niobium gallium carbide (R3̄m) by r2SCAN+SOC (remark: doubtful: it includes the strain energy of another functional's geometry) => heat of formation -0.5 eV atom⁻¹
Bi₆S₂Te₇ (C2/m) by MACE-MPA-0+D3(BJ) (machine-learned potential) => heat of formation -0.3 eV atom⁻¹
TaNb₂W₃Al₂ (C2) by PBEsol => heat of formation -0.1 eV atom⁻¹
Rb₂TlPO₄ (Imm2) by MACE-MPA-0 (machine-learned potential) => heat of formation -2.1 eV atom⁻¹
La₂ZrO₂ (I4/mmm) by MS1 (remark: doubtful: it includes the strain energy of another functional's geometry) => heat of formation -1.9 eV atom⁻¹
CaYSe₂ (P6₃/mmc) by AM05 => heat of formation -1.9 eV atom⁻¹
Pb₅Ge₃O₈ (I4mm) by r2SCAN => heat of formation -1.2 eV atom⁻¹
RuCo₃GeSi₃ (R3) by PET-OMat-S (machine-learned potential) => heat of formation -0.5 eV atom⁻¹
Co₂PdAl₄ (Imm2) by r2SCAN => heat of formation -0.3 eV atom⁻¹
InGeSb (R3m) by PET-OMat-S (machine-learned potential) => heat of formation 0.1 eV atom⁻¹
Cs2GeClBr5 (I4mm) by PET-OMat-S (machine-learned potential) => heat of formation -1.3 eV atom⁻¹
rock salt cadmium selenide by SCAN+rVV10 => heat of formation -0.6 eV atom⁻¹ [experimental value: CdSe (wurtzite, P63mc): formation enthalpy -34.6 kcal/mol (298 K)]
BaTeBr₆ (C2/m) by r2SCAN => heat of formation -1.3 eV atom⁻¹
Sc₂Ag (I4/mmm) by r2SCAN => heat of formation -0.1 eV atom⁻¹
ordered Bi₂Se₁.₅Te₁.₅ (R3m) by r2SCAN+D4 (remark: doubtful: it includes the strain energy of another functional's geometry) => heat of formation -0.4 eV atom⁻¹
PtSnMoSe6 (P3m1) by MS-PBEl (remark: doubtful: it includes the strain energy of another functional's geometry) => heat of formation -0.3 eV atom⁻¹
Fe5Pt3 (I4/mmm) by PBEsol => heat of formation -0.1 eV atom⁻¹
PbSi₄C₅ (Cm) by rev-vdW-DF2 (remark: doubtful: it includes the strain energy of another functional's geometry) => heat of formation 0.1 eV atom⁻¹
orthorhombic antimony trisulfide by PET-OMAD-S+D3(BJ) (machine-learned potential) => heat of formation -0.4 eV atom⁻¹ [experimental value: formation enthalpy -36 kcal/mol (298 K)]
ordered LaAs₀.₈P₀.₂ (I4/mmm) by PET-OMat-S (machine-learned potential) => heat of formation -1.6 eV atom⁻¹
Fe2ZrGa2 (I4/mmm) by PBEsol => heat of formation -0.3 eV atom⁻¹
MnTaMoIr (F4̄3m) by MS-B86bl (remark: doubtful) => heat of formation -0.3 eV atom⁻¹
Ta₂Cu₃ (I4/mmm) by LDA (remark: doubtful: it includes the strain energy of another functional's geometry) => heat of formation 0.1 eV atom⁻¹
Cu₆NAsBi₂ (Fm3̄m) by MACE-MPA-0 (machine-learned potential) => heat of formation 0.3 eV atom⁻¹
CaYCo (Cmcm), spins ferromagnetic by MS0 (remark: doubtful: it includes the strain energy of another functional's geometry) => heat of formation -0.1 eV atom⁻¹
PtPdCdIn (Pmmm) by PET-OMAD-S (machine-learned potential) => heat of formation -0.4 eV atom⁻¹
NbSn₂S₃Te₂Se (Cm) by rev-vdW-DF2 => heat of formation -0.5 eV atom⁻¹
CrTi₃C₂N₂ (P3m1) by WC (remark: doubtful: it includes the strain energy of another functional's geometry) => heat of formation -0.8 eV atom⁻¹
AgNCO (Cm) by PBEsol+D3(BJ) => heat of formation 0.4 eV atom⁻¹
TaNi₆Ga (P4/mmm) by PBEsol => heat of formation -0.4 eV atom⁻¹
Ni₅AgCu₄Bi₂ (Cm) by PBEsol => heat of formation 0.2 eV atom⁻¹
Cu3Pb (Pmmn) by PBEsol => heat of formation 0.2 eV atom⁻¹